Calculations on the (100) surface of Al3B2As5 [I-4m2] (3.7 Å film) with LDA (remark: doubtful: it includes the strain energy of another functional's geometry) yield a γ_surf of 0.79 J/m^2.
Calculations on the zirconium tantalum carbide Zr4Ta2C5 [C2/m] with BEEF-vdW yield a V/N of 13.5 A^3/atom.
Calculations on Mg2CoAs2O8 [P-1] with GGA-PBEsol yield a V/N of 12.1 A^3/atom.
Calculations on a neutral F vacancy (VF) (site 1 of 6) in sodium copper zirconium fluoride NaCuZr2F11 [P-1] (30-atom cell, from the pure elements) with r2SCAN+rVV10 yield a ΔE_f of 4.26 eV.
With PET-OMat-S (machine-learned potential), we obtain for SrCaAu3Ag intermetallic [C2] a V/N of 24.8 A^3/atom.
With r2SCAN+rVV10, we obtain for a (010)-oriented surface of lanthanum iron aluminum carbide La2Fe2Al2C [C2/m] (4.2 Å film) a DOS near E_F (about ±0.2 eV) of 0.737 states/eV per atom.
With r2SCAN+D3(BJ), we obtain for a 2D sheet of ordered InSe0.75S0.25 [P2/m] (1 layer) an electron effective mass of 0.21 m_e.
Calculations on Pb3Sn3S4TeSe [Cm] with HISS+SOC (remark: doubtful: the gap is so narrow that the bands may be crossed or inverted) yield a calculated bandgap energy of 0.10 eV.
Calculations on a neutral Sc vacancy in ScPdAg [Cmcm] (36-atom cell, from the pure elements) with MS-B86bl (remark: doubtful: it includes the strain energy of another functional's geometry) yield a ΔE_f of 2.86 eV.
With r²SCAN, we obtain for a film, in (110) orientation, of EuIn4 intermetallic (about 9 Å thick, with Tl for the outermost In) a DOS near E_F (about ±0.2 eV) of 0.531 states/eV per atom and a largest local magnetic moment (spin contribution) of 7.004 μ_B.
Calculations on a neutral Al-on-P antisite (next to 4 Al) in In2Al3P2As3 [Imm2] (30-atom cell) with MS-PBEl yield a calculated largest E_g near the Fermi energy of 0.804 eV and a calculated HOMO-LUMO gap of 0.000 eV.
Calculations on a Na atom occupying a Fe lattice site (NaFe) in B20 iron monosilicide (1 in 16) with MS0 yield a M_tot per cell of 12.95 μ_B and a largest local magnetic moment (spin contribution) of 1.594 μ_B.